## CoPtNi2Ag4 (I4mm)
HISS results
calculated band gap: 0.0 eV

## ordered Mg0.5Hg0.5GeP2 (I-4, No. 82), +2.4% uniaxial strain along [001]
HSE06 results
calculated band gap: 1.9 eV

## BaTiS4 (C2/c), +2% biaxial strain in the (100) plane
HSE06 results
calculated band gap: 2.2 eV

## Rb2Li2ZrSe4 (C222)
PBEsol results
calculated band gap: 2.3 eV

## Pu2O2Se (P-3m1)
r2SCAN results
remark: doubtful
calculated band gap: 0.0 eV

## MoCr3Al2C2 (P3m1, No. 156), +0.5% biaxial strain in the (10-10) plane
HSE06 results
calculated band gap: 0.0 eV

## ordered Cd0.75Mg0.25O (Cmmm, No. 65)
HSE06 results
calculated band gap: 1.3 eV

## Y2Mn3FeSi4 (P-4m2, No. 115)
PBEsol+DMFT results
calculated band gap: 0.0 eV

## Cs2Mg2KTlTe4 (Cm, No. 8), +1.5% shear strain between [100] and [010]
revPBE0 results
calculated band gap: 3.1 eV

## A15 Nb3Te
HSE06 results
calculated band gap: 0.0 eV
experimental value: band gap = 0 eV (A15, a metal, no gap)

## CaPtO3 (P63/mmc)
LDA results
calculated band gap: 1.4 eV

## ScTaPt4Ga2 (P-6m2), on the lattice of ScTaNi4Ga2
LDA results
calculated band gap: 0.0 eV